Simulation summary

r²SCAN run on Al2O3/GaN(0001) interface with a nearby oxygen vacancy, 1.1 Å into amorphous Al2O3 from interface 2 (N face, (000-1), of GaN), site bonded to 3 Al (remark: one site in one model; one charge is only metastable; the glass itself may hold the carrier; the defect moves or rebonds away from this site; the same calculation in HSE06 missed its lab check) finished: transition level above valence band of GaN (0/-1) = 3.08 eV